DFT results

InGa4BP6 [P1], Cd substituting for Ga (site 1 of 4), 1 in 8 | DFT-r2SCAN | length of lattice vector a: 3.802 Å | unit cell dimension b: 6.602 Å | unit-cell parameter c: 10.24 Å | average nearest-neighbor distance at the 4-coordinate dopant site: 2.502 Å | relative change in mean atomic volume: 1.304 %
Sr2Zn4In3Ge [C222, orthorhombic], Au_Zn (site 2 of 3), substituted fraction x = 1/12 | v2-sregTM | density of electronic states g(E) within roughly 0.4 eV on either side of the Fermi level: 0.377 states/eV per atom
Y5Bi4S [I4/m, tetragonal] | DFT-PBEsol | density of electronic states g(E) within roughly 0.2 eV on either side of the Fermi level: 0.261 states/eV per atom
Ca5Bi3O12 [P-62m, hexagonal], V_Ca (q = 0) (9-fold site), 40-atom host supercell, chemical potentials taken from the elemental phases | DFT-r2SCAN | energy of formation: 6.21 eV
La5GeSe4 [I4/m, tetragonal], Se_i (q = 0), 30-atom host supercell, chemical potentials taken from the elemental phases | DFT (LDA) (remark: doubtful: it includes the strain energy of another functional's geometry) | energy of formation: 0.07 eV
cesium hexabromouranate(IV) [Fm-3m, cubic], (111) facet, film thickness 19.1 Å | DFT-HSE06 | computed electronic band gap: 3.06 eV
LaYAu4, (101) thin film, ~10 Å thick, outermost Au replaced by Ag | DFT-r2SCAN | vacuum work function: 4.00 eV
MnPd5Bi [P4/mmm], neutral Mn-on-Pd antisite (10-fold site), 28-atom cell, from the pure elements | DFT-r2SCAN (remark: doubtful: it includes the strain energy of another functional's geometry) | energy of formation: 0.10 eV
MgZrZn2(110) surface [Fm-3m, cubic], film thickness 6.9 Å | HSEsol | computed electronic band gap: 0.00 eV
MnFe2PdNi2, (110) thin film, film thickness ~7 Å, plane indexed on the ordered lattice | DFT-HSE06 | density of electronic states g(E) within roughly 0.2 eV on either side of the Fermi level: 0.291 states/eV per atom | spin polarization P close to the Fermi level: -31.29 % | maximum atom-resolved spin moment: 4.265 μB
Ta2AgAl3 [P6_3/mmc, hexagonal], V_Ag (q = 0), 36-atom host supercell, chemical potentials taken from the elemental phases | DFT-r2SCAN | energy of formation: 0.76 eV
W2TiSi2C5 [P3m1, trigonal], V_W (q = 0) (site 1 of 2), 40-atom host supercell, chemical potentials taken from the elemental phases | PET-OMat-S (machine-learned potential) | energy of formation: 2.37 eV
Ga4Si2SeS [I-4] | DFT-PBEsol (remark: doubtful) | harmonic average of the effective mass of holes over crystal directions: 0.191 m₀
HfSnSSe3, V_Se (q = 0) (site 3 of 3) in a sheet, cell size N_atoms = 24 | DFT-HSE06 | computed largest gap near E_F: 1.198 eV | computed occupied-unoccupied gap: 1.198 eV
W2C [Pbcn], V substituting for W, 1 in 16 | DFT-PBEsol | density of electronic states g(E) within roughly 0.4 eV on either side of the Fermi level: 0.480 states/eV per atom
MnPt12In3 [P4/mmm, tetragonal], V_In (q = 0) (site 1 of 2), cell size N_atoms = 32 | DFT-PBEsol | average displacement of first-nearest-neighbor atoms away from the defect site: -0.061 Å | maximum displacement of a host atom from its unrelaxed position: 0.103 Å
Cu2ZnSiS3Te [Cm], (010) surface, 11.3 Å film | DFT-HSE06 | electron affinity χ: 3.56 eV
YBi2ScO6 [P1, triclinic] | DFT-PBEsol | formation energy from the elements: -2.45 eV per atom
RhCoNiAl3 [P4mm, tetragonal], Pt_Rh, substituted fraction x = 1/4 | PBEsol+DMFT | maximum long-time d-shell magnetic moment in the paramagnetic phase: 0.318 μB | highest instantaneous on-site magnetic moment of the d electrons: 1.346 μB
ordered Sc0.25In0.25Al0.5N [Pmm2, orthorhombic], V_N (q = 0) (site 1 of 4), cell size N_atoms = 32 | TM | computed largest gap near E_F: 1.327 eV | computed occupied-unoccupied gap: 0.000 eV
ordered GaTe0.125Se0.375S0.5 [Pm, monoclinic], V_Se (q = 0) (site 1 of 3), 32-atom host supercell, chemical potentials taken from the elemental phases | r2SCAN+D4 | energy of formation: 3.32 eV
Nb3In [P4/mmm, tetragonal], V_Nb (q = 0) (14-fold site), cell size N_atoms = 32 | DFT-r2SCAN | average displacement of first-nearest-neighbor atoms away from the defect site: -0.044 Å | maximum displacement of a host atom from its unrelaxed position: 0.126 Å
niobium pentoxide [C2/m, monoclinic], Pt_Nb, substituted fraction x = 1/8 | DD-RSH-CAM | computed largest gap near E_F: 4.198 eV | computed occupied-unoccupied gap: 4.198 eV | net μ_spin per cell: 1 μB | maximum atom-resolved spin moment: 0.725 μB; vs measured: undoped Nb2O5 (phase not stated): band gap = 3.4 eV (approximate)
Ca2Rh3AlSi4 [P-4m2, tetragonal], Ca_i (q = 0), 30-atom host supercell, chemical potentials taken from the elemental phases | DFT-PBEsol | energy of formation: 3.04 eV
Ta2V2GaGe [C2/m, monoclinic] | PET-OMat-S (machine-learned potential) | Debye temperature derived from elastic moduli: 380.3 K
Ta10Nb, (001) thin film, approximately 7 Å thick, {510} in cubic notation | vdW-DF3-opt1 | density of electronic states g(E) within roughly 0.2 eV on either side of the Fermi level: 1.020 states/eV per atom
W2SnS4Se2, isolated sheet | DFT-r2SCAN (remark: doubtful) | ionization potential: 5.76 eV
SrAg2Te2(11-20) surface [P-3m1, trigonal], film thickness 6.9 Å | DFT-HSE06 | electron affinity χ: 2.83 eV
CaNi4Ga6 [P-6m2, hexagonal] | HISS | density of electronic states g(E) within roughly 0.4 eV on either side of the Fermi level: 0.276 states/eV per atom
Mg7InCu2Ga2 [P1, triclinic], intermediate pair | DFT-r2SCAN | minimum distance between the two indium atoms: 3.732 Å
Ti6Rh7Al16 [Fm-3m, cubic], V_Al (q = 0) (9-fold site), cell size N_atoms = 29 | DFT-r2SCAN | average displacement of first-nearest-neighbor atoms away from the defect site: -0.023 Å | maximum displacement of a host atom from its unrelaxed position: 0.126 Å
SnPt2Se6, isolated sheet | r2SCAN-L | ionization potential: 5.94 eV